Calculated properties

Crystal  Symmetry  System  Theory  Remark  off-center displacement of Sn [angstrom]
3C-silicon carbide  F$\bar{4}$3m  tin at the carbon position, charge +2, 2 unpaired electrons  r²SCAN  rough, as its electronic state depends on the k-points  0.04
cubic zinc selenide  -  tin at the selenium position, neutral, 2 unpaired electrons  r²SCAN  rough, as its electronic state depends on the k-points  0.05